{"compound": "HoB2", "space_group": "P6/mmm", "system": "-1% biaxial strain in the (0001) plane", "method": "PBE+U", "remark": "doubtful", "DOS within ~0.2 eV of E_F [states/eV per atom]": 0.340, "spin polarisation of the electronic states near the Fermi level [%]": -5.04}